1. bare TiN(100), surface Ti atom (bonded to 5 N, and to N of the adsorbate; 0.1 Å below the adsorbate-free surface's top heavy atom) beside the adsorbed product of the step SiH2(NHtBu)2 → SiH2(NHtBu)* + NHtBu*, coverage 0.86 per nm²: r²SCAN+rVV10 (remark: the program warned about the relaxation's electronic state; the product may have lower forms) smallest bond length d(Ti–N) 2.00 Å, maximum Ti–N bond length 2.30 Å, interatomic distance of the Ti-N bond (substrate to adsorbate) 2.39 Å